DFT results

According to r2SCAN + SOC + Boltzmann transport with a constant relaxation time, fcc Au (geometry optimized at the r²SCAN level) (remark: the same calculation in r2SCAN missed its lab check on Hall coefficients for a constant mean free path) has an ordinary weak-field Hall coefficient at 295 K (negative if electron-like) of -0.776 ×10⁻¹⁰ m³/C.